Simulation summary

Q: What does HISS give for CaNiCu₂ (R3m)?
A: The DOS near EF (about ±0.2 eV) is 0.314 states/eV per atom and the average electron speed at the Fermi level is 8.153 10⁵ m/s.

Q: What does MS-B86bl give for TaCuSi₂ (P4/nmm) (keeping the HfCuSi₂ lattice)?
A: The DOS near EF (about ±0.2 eV) is 0.215 states/eV per atom.

Q: What does PBEsol give for Au5Ag (P-62m) (+2.25% shear strain between [0001] and [11-20])?
A: The DOS near EF (about ±0.2 eV) is 0.293 states/eV per atom, the E_strained − E_unstrained is 0.695 meV/atom and the shear stress is 0.583 GPa.

Task: estimate the MS0 result for Hf₂V₃Ag (R3̄m).
Answer: DOS near EF (about ±0.2 eV) 1.048 states/eV per atom

Q: What does SCAN+rVV10 give for MnRuNiAl (F4̄3m) (+1.5% axial strain in the [001] direction)?
A: The DOS near EF (about ±0.2 eV) is 0.474 states/eV per atom, the average electron speed at the Fermi level is 1.737 10⁵ m/s, the spin polarization near the Fermi level is 82.54 %, the largest local spin magnetic moment μ_spin is 3.423 μB, the E_strained − E_unstrained is 1.908 meV/atom and the σ_uniaxial (tensile > 0) is 3.307 GPa.

Task: estimate the r2SCAN result for Mo₃HfCN₃ (P4mm) (keeping the Ti₃HfCN₃ lattice).
Answer: DOS near EF (about ±0.2 eV) 0.540 states/eV per atom

Q: What does HSE06 give for Mn₃N (P6̄m2)?
A: The DOS near EF (about ±0.2 eV) is 0.414 states/eV per atom and the average electron speed at the Fermi level is 4.479 10⁵ m/s.

Task: estimate the PBEsol result for Mg2Sc6CO (Fm-3m).
Answer: DOS near EF (about ±0.2 eV) 1.127 states/eV per atom, G_VRH 51.13 GPa, E_VRH 128.5 GPa, elastic stiffness constant C11 129.9 GPa, elastic stiffness constant C12 67.22 GPa and elastic stiffness constant C44 70.95 GPa

Q: What does rev-vdW-DF2 give for Sc₂BiSe (R3̄m) (keeping the In₂BiSe lattice)?
A: The DOS near EF (about ±0.2 eV) is 0.721 states/eV per atom and the average electron speed at the Fermi level is 3.253 10⁵ m/s.

Task: estimate the rSCAN result for SrPt₃Si₂ (P6/mmm) (keeping the SrPt₃Ga₂ lattice).
Answer: DOS near EF (about ±0.2 eV) 0.569 states/eV per atom

Task: estimate the SOGGA result for Y₂C electride.
Answer: DOS near EF (about ±0.2 eV) 0.913 states/eV per atom and average electron speed at the Fermi level 2.257 10⁵ m/s

Q: What does LAK give for Si₂CGe (P6₃mc)?
A: The DOS near EF (about ±0.2 eV) is 0.114 states/eV per atom.